First-principles data

| Formula | Space group | Theory | Computed bandgap [eV] |
|---|---|---|---|
| SnTiHf$_{2}$O$_{8}$ | P2, no. 3 | HSE06 hybrid DFT | 5.0 |
| Sb3AsS4Br4 | P1 | HSE06 hybrid DFT | 2.4 |